DFT results

Rb2MnCl5 (space group P4/mmm)
functional: DFT (r2SCAN)
net magnetization: 0.00 μB per atom

PbBiTe2Br (space group Pnma)
functional: hybrid DFT (HSE06)
calculated energy gap: 1.15 eV

SrCuAs (space group P63/mmc)
functional: DFT (r2SCAN)
net magnetization: 0.00 μB per atom

NaSmS2 (space group P-3m1)
functional: vdW-DF-cx
heat of formation: -1.83 eV atom⁻¹